DFT results

According to LAK on r²SCAN geometries, an O atom (bonded to 1 Ga and 3 Zn; 3.02 Å from the defect) at interstitial H (charge +1; as a hydroxyl; nearest metals Ga at 2.4 Å, Ga at 2.5 Å, Zn at 2.6 Å, Zn at 2.7 Å and Ga at 2.9 Å) in amorphous InGaZnO_x (In/Ga/Zn molar ratio 1/3/6) (remark: such values missed their lab check; a learned potential made the glass) has a quadrupole coupling C_Q of ¹⁷O of -3.27 MHz.
According to r²SCAN+rVV10, the etch step CH3F(g) → CH3 (on 3 Ta) + F (on 3 Ta) (CH3F breaking its C-F bond) on (110)-oriented tantalum with a clean surface (1.23 nm² surface cell) (remark: not checked against measurements) has an activation barrier (from the adsorbed state) of 0.44 eV, a transition-state energy (relative to the separated reactants) of -0.03 eV, a reverse barrier of 3.87 eV and an overall barrier (largest rise from any state to a later one) of 0.44 eV.